Calculated properties

a-InGaZnO₄, O atom (bonded to 1 In and 3 Ga; 2.62 Å from the defect) at an O vacancy holding two H (charge +2; as one H on metal and a hydroxyl; the missing O was bonded to 2 In, 1 Ga and 1 Zn; nearest metals In at 2.0 Å, Zn at 2.1 Å, Ga at 2.3 Å, In at 2.8 Å and Zn at 3.2 Å); DFT (r2SCAN) (remark: not checked against measurements; a learned potential made the glass; without the cell's charged background, about 0.2 eV higher per unit of positive charge; with the core hole its sign may differ); initial-state O 1s binding-energy shift (relative to its element's mean in the defect-free film) 0.32 eV; initial-state O 1s binding-energy shift (relative to the same atom without the defect) 0.12 eV